{"compound": "TaMnSi2", "space_group": "P21", "method": "r2SCAN meta-GGA", "ΔH_f [eV atom⁻¹]": -0.28}
{"compound": "ErYO2(SeO4)", "space_group": "C2/c, no. 15", "method": "r²SCAN+rVV10", "remark": "4f moments left out", "total magnetic moment per atom [μB per atom]": 0.00}
{"compound": "CuFeRh2O5", "space_group": "P-6m2, no. 187", "method": "r²SCAN+U+rVV10", "ΔH_f [eV atom⁻¹]": -1.09}
{"compound": "YBiFeMoO7", "space_group": "Cc, no. 9", "method": "r²SCAN+rVV10", "total magnetic moment per atom [μB per atom]": 0.00}